{"compound": "Au diffusion along the coincidence interface of Rh(111) with Al-terminated α-Al2O3(0001)", "system": "periodic interface cell with 3:1 surface cells, 30° between the lattices, Al2O3 strain -2.2% × -2.2%", "method": "DFT-r2SCAN", "remark": "this method missed its lab check; an idealized interface; the cell's two interfaces act on each other across the thin layer", "E(substitutional Au) − E(most stable Au state there) [eV]": 0.00, "energy difference between the substitutional Au–vacancy pair on Rh sites and the most stable state of Au there [eV]": 0.83}
{"compound": "amorphous InGaZnO4 of low density (5.24 g/cm³)", "system": "O atom (bonded to 1 In, 1 Ga and 1 Zn; 3.37 Å from the defect) at interstitial H (charge -1; as a hydroxyl; nearest metals Zn at 2.5 Å, Zn at 2.6 Å, In at 2.8 Å, Ga at 2.9 Å and Zn at 3.1 Å)", "method": "DFT-r2SCAN", "remark": "not checked against measurements; a learned potential made the glass; the structure isn't a minimum in HSE06; metals trap two of the electrons, and in HSE06 such forms are almost never as stable as charge +1; without the cell's charged background, about 0.2 eV higher per unit of positive charge; with the core hole its sign may differ", "O 1s binding energy shift in the initial-state approximation, relative to the O mean in the pristine film [eV]": -0.30, "initial-state O 1s core-level binding energy shift relative to the same atom in the defect-free structure [eV]": -0.31}
{"compound": "reaction SiH3N(CH3)2* → SiH2N(CH3)2* + H* on Si-terminated tetragonal MoSi2(112) precovered with 8.1 CO per nm²", "system": "periodic surface cell of 1.24 square nanometres", "method": "rev-vdW-DF2", "remark": "this method missed its lab check on clean surfaces' barriers; the surface itself rearranges; the layer rearranges into a lower form than its reference; the layer has a lower arrangement that the search missed; counts from the reactant's rearranged layer; the top may be too high, as its layer is in a higher form than the reactant's; may include a further rebuilding of the surface; only an estimate, as no saddle converged", "activation energy from the adsorbed reactant [eV]": 1.07}
{"compound": "Ir thermal ALD on Ir(211) with Ir(CH2CHCH2)(CO)3 as the precursor and H2 as the co-reactant", "system": "doses: 10 Pa for 2 s then 100 Pa for 10 s, with 5 s purges", "method": "a mean-field microkinetic model on optB88-vdW//rev-vdW-DF2 (worse than guessing on published processes)", "remark": "this model missed its lab check; every site acts as a step edge in the model; the precursor already loosens a ligand as it lands; the model has no sink for the precursor's carbon, so any that stays limits growth; near this end, growth that counts as self-limited may still rise with the dose", "ALD window lower temperature limit, 50–400 °C scan [°C]": 75}